cubic Y3Al (Pm-3m), (311) face, 8.5 Å thick by HSE06 → work function 3.14 eV
MoO2 (molybdenum(IV) oxide), thin (110)-oriented layer, roughly 10 angstroms thick by HSE06 → work function 5.44 eV
HfZrNbS6, 2D sheet by r2SCAN+SOC → work function 5.48 eV
tetragonal Ir2PtNiAl4 (P4mm), (110) face, 10.4 Å thick by MS-PBEl → work function 4.94 eV
PtNi3 (I4/mmm), (100) surface, 5.4 Å film by optB88-vdW → work function 5.05 eV
cubic Hf3Si (Pm-3m), (111) face, 7.3 Å thick by HSE06 → work function 4.03 eV
Sc6Ru5Ag (Immm), (001) surface, 20.2 Å film by vdW-DF2 → work function 4.32 eV
Ag8Cu, thin (100)-oriented layer, approximately 9 Å thick, {731} in cubic notation, with zinc replacing the outermost silver by BEEF-vdW → work function 4.30 eV
tetragonal Ta2Ru (I4/mmm), (001) face, 14.5 Å thick by HSE06 → work function 4.29 eV
ScPdIn2, (001) film, about 11 Å thick (on the ordered crystal's own axes), with Mg for the outermost In by r2SCAN → work function 3.39 eV
orthorhombic NbW3Mo2 (Imma), (010) face, 9.5 Å thick by PBEsol → work function 4.26 eV
tetragonal LaPt2ZnSi (P4/nmm), (100) face, 4.2 Å thick by rev-vdW-DF2 → work function 3.77 eV